Computed values

Within r²SCAN-L, Au incorporated on the Al sublattice (site 1 of 3) in Al₅W (P6₃22) (sublattice concentration 1/30) is found to have a DOS near EF (about ±0.4 eV) of 0.285 states/eV per atom.
Mg incorporated on the Sc sublattice in Ga₃RhSc₃Si₂ (P31m) (sublattice concentration 1/9) was studied in SOGGA, where its DOS near EF (about ±0.4 eV) equals 0.314 states/eV per atom.
Within r²SCAN, Co incorporated on the Ir sublattice in B2 AlIr (Pm3̄m) (sublattice concentration 1/16) is found to have a DOS near EF (about ±0.4 eV) of 0.173 states/eV per atom, a spin polarisation of the electronic states near the Fermi level of 30.12 %, a M_tot per cell of 1.496 μB and a maximum spin magnetic moment on a single atom of 1.368 μB.
Within r²SCAN+SOC, Bi incorporated on the Pt sublattice in Al₃Pt₂ (P3̄m1) (sublattice concentration 1/12) is found to have a DOS near EF (about ±0.4 eV) of 0.220 states/eV per atom.
Within HSE, a neutral C monovacancy (next to 3 Ti and 3 V) in C₄TaTi₄V₃ (R3m) (periodic cell with 24 atoms) (remark: doubtful: the average over energy may be far from the value at the Fermi level itself, and can even change the other way) is found to have a DOS near EF (about ±0.4 eV) of 0.529 states/eV per atom.
Cd incorporated on the In sublattice (next to 2 As and 2 N) in Al₂As₃In₂N (Amm2) (25% Cd doping) was studied in HSE, where its DOS near EF (about ±0.4 eV) equals 0.172 states/eV per atom.
C₄MoNbTi₆ (R3m) was studied in HSEsol, where its DOS near EF (about ±0.4 eV) equals 0.498 states/eV per atom.
Within v2-sregTM, Cl incorporated on the Se sublattice in As₃La₆Se₂Te (P1̄) (sublattice concentration 1/6) is found to have a DOS near EF (about ±0.4 eV) of 0.442 states/eV per atom.
Vanadium incorporated on the Al sublattice in AlCTi₂ MAX phase (sublattice concentration 1/8) was studied in mTASK, where its DOS near EF (about ±0.4 eV) equals 0.414 states/eV per atom, its spin polarisation of the electronic states near the Fermi level equals 0.49 %, its M_tot per cell equals 3.47 μB and its maximum spin magnetic moment on a single atom equals 2.737 μB.
Within GGA-PBEsol, PTa (P2₁/m) is found to have a DOS near EF (about ±0.4 eV) of 0.462 states/eV per atom.
Ti incorporated on the Nb sublattice in NbRh (P4/mmm) (sublattice concentration 1/16) was studied in r²SCAN+SOC, where its DOS near EF (about ±0.4 eV) equals 0.843 states/eV per atom.
Within HISS, Pb incorporated on the La sublattice in low-temperature orthorhombic CuLa₂O₄ (sublattice concentration 1/8) is found to have a DOS near EF (about ±0.4 eV) of 0.107 states/eV per atom.
Within r²SCAN, Ge incorporated on the As sublattice (8-fold site) in As₂CuYb (P4/nmm) (sublattice concentration 1/16) is found to have a DOS near EF (about ±0.4 eV) of 2.149 states/eV per atom.
Within HSE, neutral B in an interstitial position in Ge₃Sc (Cmcm) (periodic cell with 32 atoms) is found to have a DOS near EF (about ±0.4 eV) of 0.235 states/eV per atom.
Within HSE, a neutral Ni monovacancy in Al₄Ni (I4/mmm) (periodic cell with 45 atoms) (remark: doubtful) is found to have a DOS near EF (about ±0.4 eV) of 0.315 states/eV per atom.
Within r²SCAN, Mo incorporated on the Nb sublattice (7-fold site) in Nb₅Se₄ (I4/m) (sublattice concentration 1/15) is found to have a DOS near EF (about ±0.4 eV) of 0.551 states/eV per atom.
Within mBEEF, Co incorporated on the Cu sublattice in AuCu I (sublattice concentration 1/16) is found to have a DOS near EF (about ±0.4 eV) of 0.284 states/eV per atom, a M_tot per cell of 2.028 μB and a maximum spin magnetic moment on a single atom of 1.989 μB.
In substituting for Ga in Y5Ru2Ga (Fmmm) (1 in 4) was studied in GGA-PBEsol, where its DOS near EF (about ±0.4 eV) equals 0.779 states/eV per atom.
Au substituting for Ni in La2Ni2Ga (P4/mbm) (1 in 12) was studied in N12, where its DOS near EF (about ±0.4 eV) equals 0.742 states/eV per atom.
PdCu7 (Fm-3m) was studied in r²SCAN, where its DOS near EF (about ±0.4 eV) equals 0.260 states/eV per atom.
Ga incorporated on the Pt sublattice (site 1 of 3) in CuNi₄Pt₅ (P4/mmm) (20% Ga doping) was studied in OFR2, where its DOS near EF (about ±0.4 eV) equals 0.978 states/eV per atom, its spin polarisation of the electronic states near the Fermi level equals -28.87 %, its M_tot per cell equals 2.903 μB and its maximum spin magnetic moment on a single atom equals 0.859 μB.
Cl substituting for B in Cr2B (I4/mcm) (1 in 8) was studied in GGA-PBEsol, where its DOS near EF (about ±0.4 eV) equals 0.854 states/eV per atom.
MoNb₂Zn (P4/mmm) was studied in LDA, where its DOS near EF (about ±0.4 eV) equals 0.597 states/eV per atom.
Within HSE, neutral H in an interstitial position in Au₄Ta (C2/m) (periodic cell with 30 atoms) is found to have a DOS near EF (about ±0.4 eV) of 0.450 states/eV per atom.
S incorporated on the N sublattice in N₂TaY (R3̄m) (sublattice concentration 1/14) was studied in r²SCAN, where its DOS near EF (about ±0.4 eV) equals 0.324 states/eV per atom.
Within GGA-PBEsol, ordered Sn₀.₄Si₀.₂Ge₀.₄ (P1) (remark: doubtful: the average over energy may be far from the value at the Fermi level itself, and can even change the other way) is found to have a DOS near EF (about ±0.4 eV) of 0.103 states/eV per atom.
As measured, Mn3Ge (P63/mmc) has an ordered moment of 2.4 μB (D0_19, for Mn, 77 K, composition Mn3.4Ge). Within HSE12s, hexagonal Mn3Ge (P63/mmc) is found to have a DOS near EF (about ±0.4 eV) of 0.481 states/eV per atom, a spin polarisation of the electronic states near the Fermi level of -58.63 % and a maximum spin magnetic moment on a single atom of 4.187 μB.
In incorporated on the Ga sublattice in GaSiSr (P6̄m2) (sublattice concentration 1/8) was studied in r²SCAN, where its DOS near EF (about ±0.4 eV) equals 0.337 states/eV per atom.
O₂PdRh delafossite was studied in BEEF-vdW, where its DOS near EF (about ±0.4 eV) equals 0.279 states/eV per atom.
A neutral Ba-on-Rh antisite (5-fold site) in BaRh6Ge4 (P-6m2) (33-atom cell) was studied in HSE, where its DOS near EF (about ±0.4 eV) equals 0.318 states/eV per atom.
A neutral Ru monovacancy in Nb₇Ru (I4/mmm) (periodic cell with 32 atoms) was studied in HSE, where its DOS near EF (about ±0.4 eV) equals 0.780 states/eV per atom.
Within HSE12, a neutral Sc-on-Pt antisite (5-fold site) in La2ScPt3Si4 (P-4m2) (30-atom cell) is found to have a DOS near EF (about ±0.4 eV) of 0.299 states/eV per atom.